Computed values

Formula	System	Method	Remark	Result
NH/TiN(111) (1 ML, adsorbed at the next-layer N sites)	reaction Ru(dmbd)(CO)3 → Ru(dmbd)(CO)2* + CO (Ru(dmbd)(CO)3 = tricarbonyl(2,3-dimethylbutadiene)ruthenium), in-plane cell area 0.93 nm², pressure of the gas 10 Pa	transition-state theory on rev-vdW-DF2//r²SCAN+rVV10	this method missed its lab check on sticking probabilities; the saddle may be that of another motion	Arrhenius activation energy referenced to the adsorbed state at 250 °C 1.57 eV; decadic logarithm of the rate coefficient in s⁻¹ for reaction out of the adsorbed state at 250 °C -0.7; log10 of the fraction of impinging molecules that react at 250 °C -14.5
amorphous HfO2 with 6.7 OH per nm²	reaction C11H19O2* + H2O → Hthd + OH* at a full inhibitor layer of 2,2,6,6-tetramethyl-3,5-heptanedione (enol) (bound by Hthd + OH* → C11H19O2* + H2O; 1.7 per nm²), 1.19 nm² cell, gas at 10 Pa	transition-state theory on HSE06-D3(BJ)//r²SCAN+rVV10	r2SCAN+rVV10 missed its lab check on layers' densities and losses; crowded by its periodic images; one patch of a glass that a learned potential made	Arrhenius activation energy referenced to the adsorbed state at 250 °C 1.93 eV; decadic logarithm of the rate coefficient in s⁻¹ for reaction out of the adsorbed state at 250 °C -5.4; log10(k_rev/s⁻¹) at 250 °C 12.4; log10 of the fraction of impinging molecules that react at 250 °C -13.4
amorphous SiO₂ with 4.1 OH/nm²	reaction O-H* + Y(MeCp)3 → O-Y(MeCp)2* + MeCpH (Y(MeCp)3 = tris(methylcyclopentadienyl)yttrium), in-plane cell area 1.45 nm², pressure of the gas 10 Pa	transition-state theory on HSE06-D3(BJ)//r²SCAN+rVV10	r2SCAN+rVV10 missed its lab check on sticking probabilities; one patch of a glass that a learned potential made; the slab has a lower form	Arrhenius activation energy referenced to the adsorbed state at 250 °C 0.44 eV; decadic logarithm of the rate coefficient in s⁻¹ for reaction out of the adsorbed state at 250 °C 8.6; log10(k_rev/s⁻¹) at 250 °C 4.4; log10 of the fraction of impinging molecules that react at 250 °C 0.0
clean W(110) surface	reaction C9H13O3Si* + H2 → SiPh(OMe)3 + H* at a full inhibitor layer of trimethoxy(phenyl)silane (bound by SiPh(OMe)3 → SiC9H13O3* + ½ H2; 1.3 per nm²), in-plane cell area 1.48 nm², pressure of the gas 10 Pa	transition-state theory on rev-vdW-DF2//r²SCAN+rVV10	r2SCAN+rVV10 missed its lab check on layers' densities and losses; some of the layer's molecules broke further as it was packed	Arrhenius activation energy referenced to the adsorbed state at 250 °C 0.48 eV; decadic logarithm of the rate coefficient in s⁻¹ for reaction out of the adsorbed state at 250 °C 7.0; log10(k_rev/s⁻¹) at 250 °C -1.0; Ea,des of the gaseous product at 250 °C (Arrhenius) 3.51 eV; base-10 logarithm of the product desorption rate constant in s⁻¹ at 250 °C -11.2; log10 of the fraction of impinging molecules that react at 250 °C -16.2
clean Cu(111) surface	reaction Ru(tmm)(CO)3 → Ru(CO)3* + tmm* (Ru(tmm)(CO)3 = tricarbonyl(trimethylenemethane)ruthenium) at a full inhibitor layer of butanoic acid (bound by nPrCOOH → C4H7O2* + ½ H2; 6.1 per nm²), in-plane cell area 1.48 nm², pressure of the gas 10 Pa	transition-state theory on optB88-vdW//r²SCAN+rVV10	not checked against measurements; a surface atom is drawn up, over an unknown barrier; from a constrained structure, not a true saddle; its electronic state is in doubt; the inhibitors move aside, over an unknown barrier; with estimated vibrations	Arrhenius activation energy referenced to the adsorbed state at 250 °C 3.34 eV; decadic logarithm of the rate coefficient in s⁻¹ for reaction out of the adsorbed state at 250 °C -18.9; log10 of the fraction of impinging molecules that react at 250 °C -32.4